amorphous SiO2 with 4.1 OH per nm², reaction triazole → C2H2N3* + H* (by N-H scission, opening one of the surface's Si-O bonds; triazole = 1,2,4-triazole), 1.45 nm² cell, gas at 10 Pa by transition-state theory on ωB97M-V//r²SCAN+rVV10 (remark: r2SCAN+rVV10 missed its lab check on sticking probabilities; one patch of a glass that a learned potential made; the slab has a lower form; with estimated vibrations) => log10 of the rate constant of the reaction from the adsorbed state in s⁻¹ (250 °C) -3.9
amorphous Si3N4 with 4.3 NH2 and 4.3 NH per nm², reaction [C2H3O2]* + Ru(chd)(CO)3 → [C2H3O2]Ru(chd)(CO)2* + CO (Ru(chd)(CO)3 = tricarbonyl(1,3-cyclohexadiene)ruthenium) at a full inhibitor layer of acetic acid (bound by AcOH + NH2* → C2H3O2* + NH3; 4.3 per nm²), less one molecule per cell,, 1.16 nm² cell, gas at 10 Pa by transition-state theory on rev-vdW-DF2//r²SCAN+rVV10 (remark: not checked against measurements; from a constrained structure, not a true saddle; its edge-sharing tetrahedra may be unusually reactive; one patch of a glass that a learned potential made; the slab has a lower form; with estimated vibrations) => log10 of the rate constant of the reaction from the adsorbed state in s⁻¹ (250 °C) -3.9